Task: estimate the HSE12s result for NiRhF6 in R-3.
Answer: calculated bandgap 2.77 eV

Q: What does rVV10 give for NbPt3S8 in P-3m1?
A: The calculated bandgap is 0.00 eV.

Task: estimate the GW (G0W0 from HSE06) result for half-Heusler ScRhTe.
Answer: calculated bandgap 0.83 eV

Q: What does HISS give for the La2AgF8(010) surface in C2/m (5.6 Å film)?
A: The calculated bandgap is 0.00 eV.